DFT results

According to HSE06 (relaxed in HSE06) + transition-state theory with r²SCAN prefactors, H at an interstitial site in amorphous In-Ga-Zn oxide (In:Ga:Zn = 2:3:1 at. ratio) (sample #1, 174 atoms) (remark: a learned potential made the glass; the activation energy is too high, to judge by measurements) has an activation energy for defect diffusion (charge +1, 100–400 °C) of 1.27 eV and a log10 of the Arrhenius prefactor of the diffusivity in cm²/s for charge +1 between 100 and 400 °C of -0.9.
According to transition-state theory on rev-vdW-DF2//r²SCAN+rVV10, the reaction Sn (adatom) + In (top layer) → Sn (top layer) + In (adatom) (an adatom's exchange into the top layer) on bare InAs(110) (lateral cell area of 1.57 nm²) (remark: not checked against measurements) has a log10 of the rate constant in s⁻¹ at 400 °C of 5.8, a log10 of the rate constant in s⁻¹ at 550 °C of 7.0 and a log10 of the rate constant in s⁻¹ at 700 °C of 7.8.
At the HSE06-D3(BJ)//r²SCAN+rVV10 level, tetrakis(dimethylamido)molybdenum adsorbed on a full inhibitor layer of acetic acid (bound by AcOH + NH2* → C2H3O2* + NH3; 4.3 per nm²) on amorphous Si3N4 with 4.3 NH2 and 4.3 NH per nm² (1.16 nm² cell) (remark: not checked against measurements; one patch of a glass that a learned potential made; the slab has a lower form) shows a non-dissociative adsorption energy (negative if bound) of -0.74 eV.
At the r²SCAN+rVV10 level, the band of the Si-H stretch of SiH bonded to two C and Si (one mode per cell) at the reacting site after the step C2H2(g) → C2H2* (at the two atoms of one dimer (bare Si and bare Si)) on otherwise H-covered 3C-SiC(001)-2×1 (A_cell = 1.5 nm²) (remark: the product may have lower forms) shows a harmonic frequency of 2155 cm⁻¹, an anharmonicity-corrected wavenumber (Morse model) of 2075 cm⁻¹ and a ν̃_harm with H replaced by ²H of 1550 cm⁻¹.
At the LAK on r²SCAN geometries level, an O atom (bonded to 1 Ga and 2 Zn at 1.82 to 1.98 Å) in amorphous InGaZnO4 with a low mass density of 4.75 g cm⁻³ (quenched structure 3, no defects) (remark: such values missed their lab check; a learned potential made the glass; the sign means little, as η is near 1) shows a ¹⁷O quadrupolar coupling constant C_Q of -3.43 MHz.
At the r²SCAN+rVV10 level, the etch step H2O2(g) → H2O (near the surface, with no covalent bond to it) + O (on the site's own Si and its neighbour Si), with the surface's Si-Si parted (the first reaction of H2O2 near the Si-Si back bond of (*Si)(*SiH)2Si(OH)) on Si(110), with one H on each top Si atom (1.25 nm² cell) (remark: this method missed its lab check on barriers; another bond may react more easily) shows an activation barrier relative to the adsorbed reactants of 0.71 eV, a ΔE_TS vs. isolated reactants of 0.29 eV and an E_a (reverse) of 5.58 eV.
According to ωB97M-V//ωB97X-D3(BJ), gaseous Mo(CO)(PF3) (name: carbonyl(trifluorophosphine)molybdenum) (remark: a ground state's spin is unsure) has an energy change on structural relaxation of the cation after vertical ionization of -0.75 eV.
At the ωB97M-V//PBE0-D3(BJ) level, the gas-phase reaction ZrCl(NMe2)3 → Zr(NMe2)3 + Cl (remark: not checked against measurements) shows a reaction enthalpy for bond cleavage at 298 K of 531.8 kJ/mol, a ΔG (298 K, 1 bar) of 492 kJ/mol, a ΔG (500 K, 1 bar) of 463 kJ/mol and a ΔG (700 K, 1 bar) of 434 kJ/mol.